First-principles data

r²SCANh gives BaHfSe3 [#62] a computed band gap of 1.24 eV.
DFT-HSE06 gives chalcopyrite MgSnSb2 a computed band gap of 1.02 eV.
DFT-r2SCAN predicts that Tc3Mn4Os [#6] has a computed band gap of 0.00 eV.
DFT-HSE06 gives GaMoO3 [#148] a computed band gap of 3.32 eV.
r²SCAN+rVV10 predicts that NiSb2Te5 [R-3] has a computed band gap of 0.00 eV.
r²SCAN+U gives MnCrO4 [Cmmm] a computed band gap of 0.00 eV.
DFT-r2SCAN gives Mg2CoIr5B2 [P4/mbm] a computed band gap of 0.00 eV.
DD-r²SCANH with spin-orbit coupling gives Ba2(C2O4)(O2) [#12] a computed band gap of 5.90 eV.
DFT-HSE06 gives SrLaMnTaO6 [#7] a computed band gap of 4.16 eV.
DFT-r2SCAN predicts that ScGa2N3 [#36] has a computed band gap of 3.51 eV.
DFT-HSE06 gives Pr2B4O8ICl [#2] (remark: 4f levels left out) a computed band gap of 3.69 eV.
DFT-r2SCAN predicts that SmCuHg [#194] (remark: 4f levels left out) has a computed band gap of 0.00 eV.